Q: What does DFT-PBEsol give for orthorhombic AgAuLi2O2 in Fmmm (remark: doubtful)?
A: The hole mass (harmonic mean over directions) is 3.734 m_e.

Task: estimate the TASK result for orthorhombic O4SeTeY4 in Cmmm.
Answer: hole mass (harmonic mean over directions) 0.516 m_e

Q: What does r2SCAN+rVV10 give for a 2D sheet of rhombohedral cadmium diiodide in R3m (3 layers)?
A: The hole mass (harmonic mean over directions) is 0.601 m_e.

Q: What does r2SCAN+rVV10 give for monoclinic Be3SSe2TeZn in Cm?
A: The hole mass (harmonic mean over directions) is 0.369 m_e, the shear modulus (Hill average) is 45.83 GPa, the Young's modulus (Hill average) is 114.2 GPa, the highest zone-centre vibration of the computed cell is 581.3 cm⁻¹ and the energy of mixing from Be3ZnSSe3 and Be3ZnSTe3 in the R3m structure is 22.86 meV/atom.